Simulation summary

compound	symmetry	theory	result
HgMg4O5	R-3m	r2SCAN+rVV10	magnetic moment per atom 0.0 μB per atom
ZnCuMnP2	Immm	r2SCAN+rVV10	magnetic moment per atom 0.0 μB per atom
Fe3MnY2La2O12	P21/c	r²SCAN	largest altermagnetic band splitting 0.15 eV; mean altermagnetic band splitting 0.046 eV; altermagnetic (AM) stabilisation energy ΔE = min(E_non-AM) − min(EAM) 6.9 meV per magnetic atom
GaNbTe3	P4/nmm	r2SCAN+rVV10	formation energy per atom -0.2 eV atom⁻¹